According to GGA-PBEsol, ScTaP2 (P4/mmm, no. 123) (same cell size and shape as ScZrP2) has a ρ_0λ within the basal plane of 9.725 10⁻¹⁶ Ω m² and an out-of-plane (c-axis) ρλ product of 9.090 10⁻¹⁶ Ω m².

At the GGA-PBEsol level, YScAg2 (P4/mmm, no. 123) (same cell size and shape as YScCu2) shows a ρ_0λ within the basal plane of 9.763 10⁻¹⁶ Ω m² and an out-of-plane (c-axis) ρλ product of 13.13 10⁻¹⁶ Ω m².

At the GGA-PBEsol level, MoRhPt (I4mm, no. 107) shows a ρ_0λ within the basal plane of 5.191 10⁻¹⁶ Ω m², an out-of-plane (c-axis) ρλ product of 16.26 10⁻¹⁶ Ω m², a polycrystalline Poisson's ratio ν (Hill average) of 0.288, a polycrystalline longitudinal sound velocity of 5.603 km s⁻¹, a transverse sound velocity v_t of the polycrystalline aggregate of 3.055 km s⁻¹ and an elastic Debye temperature θ_D of 416.1 K.

According to GGA-PBEsol, iridium monoboride (P-6m2, no. 187) has a ρ_0λ within the basal plane of 8.424 10⁻¹⁶ Ω m², an out-of-plane (c-axis) ρλ product of 22.61 10⁻¹⁶ Ω m² and a ΔE (vs. P4/nmm phase) of -7.51 meV per atom.

At the r²SCAN level, ordered Ba0.5Sr0.5Cu (P4/mmm, no. 123) (same cell size and shape as BaSrZn2) shows a ρ_0λ within the basal plane of 15.19 10⁻¹⁶ Ω m² and an out-of-plane (c-axis) ρλ product of 15.54 10⁻¹⁶ Ω m².

At the GGA-PBEsol level, ZrTi2TaGe2 (P4mm, no. 99) shows a ρ_0λ within the basal plane of 11.09 10⁻¹⁶ Ω m², an out-of-plane (c-axis) ρλ product of 23.43 10⁻¹⁶ Ω m² and a polycrystalline Poisson's ratio ν (Hill average) of 0.298.

According to GGA-PBEsol, Hf2MoAl3 (R-3m, no. 166) has a ρ_0λ within the basal plane of 18.33 10⁻¹⁶ Ω m², an out-of-plane (c-axis) ρλ product of 10.14 10⁻¹⁶ Ω m², a polycrystalline Poisson's ratio ν (Hill average) of 0.241, a polycrystalline longitudinal sound velocity of 5.552 km s⁻¹, a transverse sound velocity v_t of the polycrystalline aggregate of 3.244 km s⁻¹ and an elastic Debye temperature θ_D of 415.0 K.

At the GGA-PBEsol level, NbPdGe (I4/mmm, no. 139) shows a ρ_0λ within the basal plane of 22.16 10⁻¹⁶ Ω m², an out-of-plane (c-axis) ρλ product of 26.46 10⁻¹⁶ Ω m², a polycrystalline Poisson's ratio ν (Hill average) of 0.324, a polycrystalline longitudinal sound velocity of 5.602 km s⁻¹, a transverse sound velocity v_t of the polycrystalline aggregate of 2.857 km s⁻¹ and an elastic Debye temperature θ_D of 380.6 K.

According to GGA-PBEsol, ZnAg (I4_1/amd, no. 141) has a ρ_0λ within the basal plane of 8.869 10⁻¹⁶ Ω m² and an out-of-plane (c-axis) ρλ product of 18.48 10⁻¹⁶ Ω m².

According to LDA, AuAg (R-3m, no. 166) has a ρ_0λ within the basal plane of 8.377 10⁻¹⁶ Ω m² and an out-of-plane (c-axis) ρλ product of 9.627 10⁻¹⁶ Ω m².

At the SOGGA11 level, YPtP2 (I-4m2, no. 119) shows a ρ_0λ within the basal plane of 18.77 10⁻¹⁶ Ω m² and an out-of-plane (c-axis) ρλ product of 13.85 10⁻¹⁶ Ω m².

At the r2SCAN+D3(BJ)-ATM level, copper (Fm-3m, no. 225) (-2% strain applied along the [001] axis) shows a ρ_0λ within the basal plane of 6.476 10⁻¹⁶ Ω m², an out-of-plane (c-axis) ρλ product of 6.565 10⁻¹⁶ Ω m², an energy difference ΔE with respect to the unstrained lattice of 0.693 meV per atom and a uniaxial stress (+ tensile, − compressive) of -1.153 GPa.

According to r²SCAN, YCdCu (I4mm, no. 107) has a ρ_0λ within the basal plane of 11.62 10⁻¹⁶ Ω m² and an out-of-plane (c-axis) ρλ product of 12.96 10⁻¹⁶ Ω m².

According to GGA-PBEsol, Hf2TaAu (P4/mmm, no. 123) has a ρ_0λ within the basal plane of 7.559 10⁻¹⁶ Ω m² and an out-of-plane (c-axis) ρλ product of 10.92 10⁻¹⁶ Ω m².

According to GGA-PBEsol, RuNiCuAl2 (I4mm, no. 107) has a ρ_0λ within the basal plane of 9.402 10⁻¹⁶ Ω m², an out-of-plane (c-axis) ρλ product of 13.93 10⁻¹⁶ Ω m², a polycrystalline Poisson's ratio ν (Hill average) of 0.286, a polycrystalline longitudinal sound velocity of 6.422 km s⁻¹, a transverse sound velocity v_t of the polycrystalline aggregate of 3.516 km s⁻¹ and an elastic Debye temperature θ_D of 505.3 K.

According to r²SCAN, TiMoSb (I4mm, no. 107) has a ρ_0λ within the basal plane of 12.57 10⁻¹⁶ Ω m² and an out-of-plane (c-axis) ρλ product of 6.278 10⁻¹⁶ Ω m².